We ran GGA-PBEsol on rhombohedral Cu3TeS3F [R3m] and found that its G_H is 17.86 GPa, its Hill-averaged Young's modulus is 49.46 GPa, its elastic stiffness coefficient c11 is 107.9 GPa, its elastic stiffness coefficient c12 is 52.50 GPa and its elastic stiffness coefficient c13 is 52.46 GPa.

When orthorhombic CoPd5 [Cmmm] is calculated with MEAM (force field), the G_H is 85.36 GPa, the Hill-averaged Young's modulus is 228.2 GPa, the polycrystalline Poisson's ratio ν (Hill average) is 0.337, the longitudinal acoustic velocity (polycrystalline average) is 5.441 km/s, the isotropic aggregate V_S is 2.699 km/s and the θ_D from elastic constants is 374.6 K.

When cubic potassium hexafluorogermanate is calculated with SevenNet-l3i5 (machine-learned potential), the G_H is 9.27 GPa, the Hill-averaged Young's modulus is 23.76 GPa, the polycrystalline Poisson's ratio ν (Hill average) is 0.281, the longitudinal acoustic velocity (polycrystalline average) is 3.188 km/s, the isotropic aggregate V_S is 1.760 km/s and the θ_D from elastic constants is 230.2 K.

We ran GGA-PBEsol on cubic ordered In0.5Ga0.5P0.25As0.75 [F-43m] and found that its G_H is 33.63 GPa, its Hill-averaged Young's modulus is 85.73 GPa, its elastic stiffness coefficient c11 is 94.05 GPa, its elastic stiffness coefficient c12 is 48.02 GPa, its elastic stiffness coefficient c44 is 43.37 GPa and its polycrystalline Poisson's ratio ν (Hill average) is 0.275.

We ran SevenNet-l3i5 (machine-learned potential) on monoclinic Yb3Ag2HgGe3 [Cm] and found that its G_H is 24.64 GPa, its Hill-averaged Young's modulus is 64.69 GPa, its highest zone-center phonon frequency of the computed cell is 166.3 cm^-1, its E − E(Amm2 ordering) is 1.438 meV/atom, its polycrystalline Poisson's ratio ν (Hill average) is 0.313 and its longitudinal acoustic velocity (polycrystalline average) is 3.056 km/s.

When NaZnAsO4 [I-4] is calculated with SevenNet-0 (machine-learned potential), the G_H is 17.41 GPa, the Hill-averaged Young's modulus is 45.11 GPa, the elastic stiffness coefficient c11 is 68.26 GPa, the elastic stiffness coefficient c12 is 29.33 GPa, the elastic stiffness coefficient c13 is 30.51 GPa and the elastic stiffness coefficient c33 is 35.37 GPa.

When tetragonal La2CoIr3B4C2 [P4_2/mcm] is calculated with MACE-MPA-0 (machine-learned potential), the G_H is 66.07 GPa, the Hill-averaged Young's modulus is 176.4 GPa, the highest zone-center phonon frequency of the computed cell is 1151 cm^-1, the E − E(C222 ordering) is -1.660 meV/atom, the polycrystalline Poisson's ratio ν (Hill average) is 0.335 and the longitudinal acoustic velocity (polycrystalline average) is 5.010 km/s.

We ran GFN1-xTB (tight binding) on cubic HfSi5N8 [F-43m] and found that its G_H is 108.3 GPa, its Hill-averaged Young's modulus is 276.7 GPa, its elastic stiffness coefficient c11 is 335.4 GPa, its elastic stiffness coefficient c12 is 143.4 GPa and its elastic stiffness coefficient c44 is 117.3 GPa.

We ran PET-OMAD-S+D3(BJ) (machine-learned potential) on rhombohedral Ar (argon) [R-3m] and found that its G_H is 1.92 GPa, its Hill-averaged Young's modulus is 4.22 GPa, its structural energy difference ΔE relative to the fcc phase is 0.82 meV/atom and its polycrystalline Poisson's ratio ν (Hill average) is 0.100. Experimentally, Ar (solid, Fm-3m) has a shear modulus of 1 GPa (76.8 K, Hill average of single-crystal elastic constants), a Young's modulus of 2.6 GPa (76.8 K, Hill average of single-crystal elastic constants) and a Poisson's ratio of 0.25 (0 K, sonic).

When orthorhombic BaPdNiAl5 [Imm2] is calculated with PET-OMat-S (machine-learned potential), the G_H is 40.75 GPa, the Hill-averaged Young's modulus is 101.3 GPa, the polycrystalline Poisson's ratio ν (Hill average) is 0.243, the longitudinal acoustic velocity (polycrystalline average) is 5.067 km/s, the isotropic aggregate V_S is 2.953 km/s and the θ_D from elastic constants is 362.8 K.

We ran GGA-PBEsol on rhombohedral PbSnO3 (lead metastannate) [R-3] and found that its G_H is 23.60 GPa, its Hill-averaged Young's modulus is 59.11 GPa, its elastic stiffness coefficient c11 is 154.4 GPa, its elastic stiffness coefficient c12 is 64.91 GPa, its elastic stiffness coefficient c13 is 24.66 GPa and its elastic stiffness coefficient c33 is 18.36 GPa.

We ran ADP (force field) on Nb [Fd-3m] and found that its G_H is 49.03 GPa, its Hill-averaged Young's modulus is 133.7 GPa, its ΔE vs. BCC is 240.4 meV/atom, its polycrystalline Poisson's ratio ν (Hill average) is 0.364, its longitudinal acoustic velocity (polycrystalline average) is 5.263 km/s and its isotropic aggregate V_S is 2.436 km/s. When Nb (Im-3m) is measured, the Young's modulus is 103 GPa, the Poisson's ratio is 0.38 (annealed), the longitudinal speed of sound is 4.92 km/s (polycrystal, 293 K) and the transverse speed of sound is 2090 m/s. When Nb (bcc, Im-3m) is measured, the shear modulus is 38 GPa.

We ran EAM (force field) on monoclinic Ti2Cu7 [C2/m] and found that its G_H is 44.90 GPa, its Hill-averaged Young's modulus is 118.4 GPa, its polycrystalline Poisson's ratio ν (Hill average) is 0.318, its longitudinal acoustic velocity (polycrystalline average) is 4.730 km/s, its isotropic aggregate V_S is 2.443 km/s and its θ_D from elastic constants is 344.1 K.

We ran PET-OMAD-S (machine-learned potential) on orthorhombic BaZnCdGa2 [Imm2] (lattice fixed to that of BaZnInGa2) and found that its G_H is 24.21 GPa, its Hill-averaged Young's modulus is 61.57 GPa, its polycrystalline Poisson's ratio ν (Hill average) is 0.272, its longitudinal acoustic velocity (polycrystalline average) is 3.430 km/s, its isotropic aggregate V_S is 1.920 km/s and its θ_D from elastic constants is 223.8 K.

When tetragonal MnGe4Se5 [I4] is calculated with GGA-PBEsol (remark: not the ground state), the G_H is 36.46 GPa, the Hill-averaged Young's modulus is 89.98 GPa, the elastic stiffness coefficient c11 is 151.1 GPa, the elastic stiffness coefficient c12 is 31.05 GPa, the elastic stiffness coefficient c13 is 4.52 GPa and the elastic stiffness coefficient c33 is 130.4 GPa.

When Fe2CoPt [I4/mmm] is calculated with PET-OMat-S (machine-learned potential), the G_H is 56.50 GPa, the Hill-averaged Young's modulus is 148.2 GPa, the elastic stiffness coefficient c11 is 157.7 GPa, the elastic stiffness coefficient c12 is 88.61 GPa, the elastic stiffness coefficient c13 is 141.0 GPa and the elastic stiffness coefficient c33 is 235.1 GPa.